DFT results

At the BEEF-vdW level, a free-standing 2D crystal of NbMo3S4Se4 [Cm, #8] (1 layer) shows a workfunction of 5.9 eV.

At the HSE level, the (100) facet of HfNbPd [P4/nmm, #129] (6.8 Å film) shows a workfunction of 3.4 eV.

According to r²SCAN, the (100) facet of Ac2Cu2O5 [C2/m, #12] (12.7 Å film) has a workfunction of 4.0 eV.

At the r2SCAN+rVV10 level, the (110) facet of Cs2Pt2NiSe4 [Fmmm, #69] (11.3 Å film) shows a workfunction of 4.0 eV.

According to SCAN+rVV10, the (110) surface of Hf3Se4 [C2/m] (13.7 Å film) has a workfunction of 4.2 eV.

At the DFT-LDA level, the (001) facet of Cu2ZrTe3 [C2/m, #12] (7.1 Å film) shows a workfunction of 4.4 eV.

At the HSE level, the (010) facet of Co7Ga3 [C2/m, #12] (8.1 Å film) (remark: doubtful: the cells may be in different spin or electronic states, so their differences needn't come from the stated change) shows a workfunction of 4.4 eV.

At the r2SCAN+rVV10 level, the (10-10) facet of La2Cu3Si [P6_3/mmc, #194] (14.3 Å film) shows a workfunction of 2.6 eV.

At the GGA-PBEsol level, the (101) surface of Mo3Ge2Si4 [I4/mmm] (9.6 Å film) shows a workfunction of 4.8 eV.

At the HISS level, the (11-20) surface of VMoMnFeAl [R3m] (8.1 Å film) shows a workfunction of 4.8 eV.

According to GGA-PBEsol, the (10-10) facet of Mn5Ni [P-62m, #189] (14.8 Å film) (remark: doubtful) has a workfunction of 3.9 eV.

According to DFT-LDA, the (110) surface of Ti3SiO [Cmcm] (6.0 Å film) has a workfunction of 3.2 eV.